La₂CF₂ [P3̄m1] was studied in r²SCAN, where its frequency of the strongest IR mode equals 123 cm-1, its IR intensity of the most intense mode equals 5335 km/mol, its total intensity of the IR-active modes equals 6706 km/mol and its wavenumber of the highest-lying longitudinal polar phonon equals 503 cm-1. MoSnF₅ [C2/c] was studied in r²SCAN+U, where its computed energy gap equals 3.72 eV. double perovskite lanthanum zinc titanate (at 300 K) was studied in r²SCAN, where its a-axis κ_ph within one 100 nm crystallite equals 2.5 W/m·K, its lattice contribution to the thermal conductivity along b within one grain of size 100 nm equals 2.0 W/m·K and its grain-interior phonon thermal conductivity parallel to c at 100 nm grain size equals 2.5 W/m·K. Within r²SCAN, Ti3O2 [R-3c] is found to have a ħω_ph at 50% of cumulative ρ(77 K) of 21 meV. Within r²SCAN, half-Heusler BiNiLu (at 600 K) is found to have a 50% thermal conductivity accumulation frequency at 100 nm grain size of 71 cm-1 and a 90% thermal conductivity accumulation frequency at 100 nm grain size of 118 cm-1. Within HSE06, BiAgBaS₃ [P2₁/m] is found to have an electronic dielectric constant of 7.11, an optical refractive index of 2.67, an optical birefringence of 0.389, a reflectance R (hν < E_g) of 0.207 and an electronic polarisability of 24.8 Å³ per formula unit. Within r²SCAN and HSE06, Co₃S₄ (tricobalt tetrasulfide) [Fd3̄m] is found to have a static dielectric constant of 12.7. Within r²SCAN + SOC, positive charge carriers (holes) in Ti₂PbO₅ [Pmmn] is found to have a Seebeck coefficient α for a doping density of 1e+18/cm³ at 300 K of 624 uV/K, a Seebeck coefficient α for a doping density of 1e+19/cm³ at 300 K of 426 uV/K, a Seebeck coefficient α for a doping density of 1e+20/cm³ at 300 K of 235 uV/K and a Seebeck coefficient α for a doping density of 1e+21/cm³ at 300 K of 80 uV/K. BaS2 [I4/mcm] (at 300 K) was studied in r²SCAN+rVV10, where its phonon frequency at which cumulative κ_lat reaches 50% of the total equals 48 cm-1 and its phonon frequency at which cumulative κ_lat reaches 90% of the total equals 100 cm-1. AgTbBaTe₃ [Cmcm] was studied in r²SCAN+rVV10, where its max. phonon frequency equals 157 cm-1, its highest longitudinal-optic mode frequency at the Brillouin zone centre equals 157 cm-1, its first moment of the normalized phonon density of states equals 92 cm-1, its Debye temp. (from avg. phonon frequency) equals 176 K, its widest phononic band gap equals 0 cm-1 and its zero-point energy (ZPE) equals 17.0 meV/atom. Within r²SCAN+rVV10, Zr₆FeCl₁₅ [Im3̄m] is found to have a volume of 24.0 Å3/atom. Within r²SCAN+rVV10, Bi₂Se₃ (bismuth selenide) [P2₁/m] (at 300 K) is found to have an a-axis κ_ph within one 100 nm crystallite of 0.54 W/m·K, a lattice contribution to the thermal conductivity along b within one grain of size 100 nm of 1.7 W/m·K and a grain-interior phonon thermal conductivity parallel to c at 100 nm grain size of 0.84 W/m·K. RhScZnO₄ [Imma] was studied in r²SCAN, where its electronic dielectric constant equals 5.41, its lattice contribution to the permittivity ε_latt equals 7.82, its optical refractive index equals 2.33, its optical birefringence equals 0.157, its reflectance R (hν < E_g) equals 0.159 and its electronic polarisability equals 11.3 Å³ per formula unit. Positive charge carriers (holes) in ZnCd₂O₃ [Imm2] was studied in HSE06 + SOC, where its Seebeck coefficient α for a doping density of 1e+18/cm³ at 300 K equals 645 uV/K, its Seebeck coefficient α for a doping density of 1e+19/cm³ at 300 K equals 448 uV/K, its Seebeck coefficient α for a doping density of 1e+20/cm³ at 300 K equals 262 uV/K and its Seebeck coefficient α for a doping density of 1e+21/cm³ at 300 K equals 109 uV/K. Pt₂PdFeO₆ [Cmmm] (at 300 K) was studied in r²SCAN+U, where its phonon thermal conductivity equals 32 W/m·K, its isotopically pure κ_ph equals 33 W/m·K, its lattice thermal conductivity κ_L for 100 nm grains equals 15 W/m·K, its phonon thermal diffusivity equals 12 mm²/s, its C_V equals 2.70 MJ/(m³ K) and its heat-capacity-weighted anharmonic linewidth-to-frequency ratio in percent equals 0.75. Within r²SCAN, Y₁₁La₅O₂₄ [P1] (remark: signs depend on the cell's orientation) is found to have an e31 coefficient of 0.04 C/m2, an e32 coefficient of 0.07 C/m2, an e33 coefficient of 0.14 C/m2, an e34 coefficient of -0.07 C/m2, an e35 coefficient of -0.04 C/m2 and an e36 coefficient of 0.00 C/m2.